First-principles data

According to PET-OMat-S (machine-learned potential), NiAgCu2 (Pmm2) has a softest optical mode frequency at q = 0 (negative if unstable) of 94.03 cm^-1.

At the PBEsol level, CuZn2GaS4 (I-42m) (+2% [001] uniaxial strain) shows a softest optical mode frequency at q = 0 (negative if unstable) of 87.23 cm^-1.

At the PET-MAD-S 1.6 (machine-learned potential) level, TiZrC2 (P63mc) shows a softest optical mode frequency at q = 0 (negative if unstable) of 115.8 cm^-1.

At the PET-OMat-S (machine-learned potential) level, Ag3In (P-3m1) (-2.4% biaxial strain parallel to (0001)) shows a softest optical mode frequency at q = 0 (negative if unstable) of 48.60 cm^-1.

At the PET-OMat-S (machine-learned potential) level, Al3P2As (P3m1) shows a softest optical mode frequency at q = 0 (negative if unstable) of 75.32 cm^-1.

At the PET-MAD-S 1.6 (machine-learned potential) level, ordered Zr1.5Ti0.5N (Pm) shows a softest optical mode frequency at q = 0 (negative if unstable) of 68.26 cm^-1.

At the SevenNet-0 (machine-learned potential) level, NaLiTa2O6 (Pmm2) shows a softest optical mode frequency at q = 0 (negative if unstable) of 69.30 cm^-1.

According to PET-OMat-S (machine-learned potential), Ni3Ag2Cu (P3m1) has a softest optical mode frequency at q = 0 (negative if unstable) of 24.12 cm^-1.

According to CHGNet 0.3.0+D3(BJ) (machine-learned potential), CdZnSSe (P3m1) (lattice fixed to that of HgZnSSe) has a softest optical mode frequency at q = 0 (negative if unstable) of 30.27 cm^-1.

At the PBE level, ordered Mg0.25Zn0.75O (P3m1) (+2.4% biaxial strain parallel to (0001)) shows a softest optical mode frequency at q = 0 (negative if unstable) of 77.46 cm^-1.

At the MACE-MPA-0 (machine-learned potential) level, Ni4Ag3In3 (P2/m) shows a softest optical mode frequency at q = 0 (negative if unstable) of 29.26 cm^-1.

According to PET-OMAD-S (machine-learned potential), WNi2Al (Fm-3m) (8 GPa) has a softest optical mode frequency at q = 0 (negative if unstable) of 155.7 cm^-1.

According to SevenNet-l3i5 (machine-learned potential), ordered InP0.5Sb0.5 (P3m1) has a softest optical mode frequency at q = 0 (negative if unstable) of 47.53 cm^-1.

At the PET-OMat-S (machine-learned potential) level, PtPd5Si3 (Amm2) shows a softest optical mode frequency at q = 0 (negative if unstable) of 63.82 cm^-1.

At the PET-OMAD-S+D3(BJ) (machine-learned potential) level, Hf3SSe5 (P3m1) (2 GPa) shows a softest optical mode frequency at q = 0 (negative if unstable) of 31.91 cm^-1.

At the rev-vdW-DF2 level, MoSTe (R3m) (-2.4% biaxial strain parallel to (0001)) shows a softest optical mode frequency at q = 0 (negative if unstable) of 159.2 cm^-1.